Computed values

At the r²SCAN level, Sr2Pt4CuAl3 (P-4m2) shows a mean atoms-in-molecules (AIM) basin volume for Sr of 17.5 Å^3, a mean atoms-in-molecules (AIM) basin volume for Pt of 30.4 Å^3, a mean atoms-in-molecules (AIM) basin volume for Cu of 14.4 Å^3 and a mean atoms-in-molecules (AIM) basin volume for Al of 7.5 Å^3.
At the r2SCAN+U level, orthorhombic Li2MnCl4 (Imma) shows a 3d orbital population per Mn atom (occupied states) of 5.2, a centre of gravity of the occupied Mn 3d states with respect to the top of the valence band of -2.67 eV, a 3p orbital population per Cl atom (occupied states) of 5.7 and a centre of gravity of the occupied Cl 3p states with respect to the top of the valence band of -2.21 eV.
According to HSE, Sr3NiIrO6 (R-3c) has a computed lowest direct bandgap of 1.46 eV.
According to r²SCAN, monoclinic Co3Ni4Ir2 (C2/m) has a μ_0M of 1.20 T and a spin polarisation at the Fermi level of -61 %.